DFT (PBEsol) predicts that Cl randomly substituted for Mo in Mo (molybdenum) (Im3̄m, No. 229) (6.0 per 100 lattice sites) has a DOS at E_F of 0.62 states/(eV atom).
PBEsol ΔSCF on HSE06 geometries predicts that an N atom (bonded to 4 Ga at 1.86 to 2.01 Å; 3.2 Å from the defect's centre; 6.1 Å into the GaN from the interface at the N face (000-1) of GaN) at an N vacancy (charge +3; 6.2 Å into the GaN from the interface at the N face (000-1) of GaN) in a stack of fully strained Al₀.₂₅Ga₀.₇₅N on (0001) GaN (remark: atoms' shifts narrowly missed their lab check; one small model of the interface; the alloy is an ordered stand-in) has a N 1s binding energy minus its average over interior sites of the GaN without the defect of 1.13 eV, a N 1s initial-state shift with respect to the average binding energy in the interior of the GaN without the defect of 1.27 eV and a screening contribution to the N 1s core-level shift, referenced to the average inside the GaN without the defect of -0.14 eV.
ωB97X-D3(BJ) predicts that the gas-phase insertion Pt(CH3)3Cp + SiHCl → Pt(SiHClCH3)(CH3)2Cp has a Hirshfeld charge on Pt in the product of 0.40 e and a Hirshfeld charge on Si in the product of 0.23 e.
PBE0-D3(BJ)//ωB97X-D3(BJ) gives the gas-phase reaction GeClI₃ + HI → GeI₄ + HCl (remark: the same calculation in ωB97M-V missed its lab check on activation energies) a Δ‡H at 298 K (singlet PES, referenced to separated reactants) of 118.0 kJ mol⁻¹.
r²SCAN+rVV10 predicts that one Kr atom in amorphous ZrSiO4 (at one cell's lowest site, centred 2.75 Å from the nearest atom of the undisturbed glass, closest contact Kr to O 2.93 Å, at rest) (remark: a learned potential made the glass) has a maximum guest harmonic frequency in the frozen-host approximation of 120 cm⁻¹, a 2nd highest harmonic frequency of the guest (host atoms fixed) of 70 cm⁻¹ and a 3rd highest harmonic eigenfrequency of the guest with the glass immobilised of 50 cm⁻¹.
optB88-vdW//rev-vdW-DF2 predicts that Al(C₂H₅)₃ on Al/Rh-terminated RhAl(110) with 9.9 preadsorbed F atoms/nm² (1.01 nm² cell) (remark: the same calculation in rev-vdW-DF2 missed its lab check on clean surfaces; the surface itself rearranges; the layer rearranges into a lower form than its reference; it may split as it lands; the layer has a lower arrangement that the search missed; the search may have missed a lower arrangement of the layer; may include a further rebuilding of the surface) has an adsorption energy, with more negative values meaning stronger binding of -2.42 eV.
DFT (r2SCAN) gives an O atom (bonded to 3 Ga; 3.27 Å from the defect) at an O vacancy holding one H (charge -1; as H on metal; the missing O was bonded to 2 Ga and 1 Zn; nearest metals Ga at 1.4 Å, Ga at 1.8 Å, Zn at 2.8 Å, Ga at 3.2 Å and Ga at 3.3 Å) in amorphous Ga-Zn oxide (Ga:Zn = 5:1) (remark: such values missed their lab check; a learned potential made the glass; metals trap two of the electrons) a NQCC C_Q for ¹⁷O of 4.43 MHz and an asymmetry η_Q of the quadrupole coupling tensor of 0.58.
optB88-vdW//rev-vdW-DF2 predicts that the reaction Rh(Me-amd)(CO)2* → Rh(Me-amd)(CO)* + CO* on Rh(111) precovered with 11.4 Al per nm² (1.57 nm² cell, Me-amd: N,N'-dimethylacetamidinate) (remark: the same calculation in rev-vdW-DF2 missed its lab check on clean surfaces' barriers; the surface itself rearranges; the layer rearranges into a higher form than its reference, and a lower one may exist; an adsorbed state may be short-lived; it may split as it lands; the layer has a lower arrangement that the search missed; the barrier may be far too high, as the path may not begin at the reactant's lowest pose; the search may have missed a lower arrangement of the layer; only an estimate, as no saddle converged) has an activation barrier relative to the adsorbed reactant of 0.53 eV.